DFT results

compound  case  method  remark  result
the reaction CH3CH2I* → CH2CH2I* + H* on Mo(110) precovered with 10.7 F per nm²  1.12 nm² cell  rev-vdW-DF2  the layer has a lower arrangement that the search missed; the barrier may be too high, as the path starts above the reactants' lowest state; the layer rearranges into a higher form than its reference, and a lower one may exist  breaking C-H bond distance at the TS 1.53 Å; magnitude of the imaginary vibrational wavenumber at the saddle point, slab kept rigid 1022 1/cm; net Bader charge of the adsorbate at the transition state -0.12 e; change in forward activation energy on including zero-point energy -0.16 eV
CH2C(O)CHC(CH2)O* + O* → CH2C(O)CHC(CH)O* + OH* step on the (100) surface of Rh  -  rev-vdW-DF2  -  breaking C-H bond distance at the TS 1.52 Å; length of the forming H-O bond in the transition state 1.16 Å; magnitude of the imaginary vibrational wavenumber at the saddle point, slab kept rigid 1198 1/cm; net Bader charge of the adsorbate at the transition state -1.54 e; change in forward activation energy on including zero-point energy -0.15 eV
reaction Ir(EtCp)(chd)* + O* → Ir(cyclo[CH2CHCHCHCHCH])(EtCp)* + OH* on Ir(211) precovered with 7.7 O per nm²  1.82 nm² cell, chd: 1,3-cyclohexadiene  rev-vdW-DF2  -  breaking C-H bond distance at the TS 1.23 Å; length of the forming H-O bond in the transition state 1.38 Å; magnitude of the imaginary vibrational wavenumber at the saddle point, slab kept rigid 771 1/cm; net Bader charge of the adsorbate at the transition state -0.17 e; change in forward activation energy on including zero-point energy -0.05 eV
step HCOOH* → COOH* + H* on DMPD-precovered Ru(10-15) (1.2 DMPD/nm²)  1.69 nm² cell, dmpd: 2,4-dimethylpentadienyl  rev-vdW-DF2  -  breaking C-H bond distance at the TS 1.19 Å; magnitude of the imaginary vibrational wavenumber at the saddle point, slab kept rigid 219 1/cm; net Bader charge of the adsorbate at the transition state -0.49 e; change in forward activation energy on including zero-point energy -0.08 eV